formula & space group & case & theory & remark & result & expt. \\
\hline
Ti8Co6PdPt & P2/m & - & PBEsol+DMFT & - & largest local d moment surviving at long times in the paramagnet 0.584 μB; max. instantaneous d moment 1.635 μB; quasiparticle mass renormalization 1.656 & - \\
RbCl2 & I4/mmm & +1.5% biaxial strain in the (110) plane & GGA-PBEsol & - & electron band mass 1.24 m0 & - \\
RhPtAgAl & F-43m & at 15 GPa & PBEsol+DMFT & - & largest local d moment surviving at long times in the paramagnet 0.095 μB; max. instantaneous d moment 1.155 μB; quasiparticle mass renormalization 1.097 & - \\
Ti3V3MoNi & R-3 & - & r²SCAN & - & volume per atom 14.4 Å^3/atom & - \\
AuCu2Al & P4/mmm & - & LDA & doubtful: it includes the strain energy of another functional's geometry & formation energy -0.24 eV atom⁻¹ & - \\
MoAs2 & Cmc21 & (001) biaxial strain, ε = +2% & sX-LDA & - & calculated energy band gap 0.00 eV & unstrained MoAs2 (C2/m): band gap = 0 eV (a metal, no gap) \\
B2PSb & Pmc21 & - & PET-MAD-S 1.6 (machine-learned potential) & - & formation energy 0.02 eV atom⁻¹ & - \\
In4SnSe8 & R3m & - & r²SCAN & doubtful: the gap is so narrow that the bands may be crossed or inverted & calculated energy band gap 0.08 eV & - \\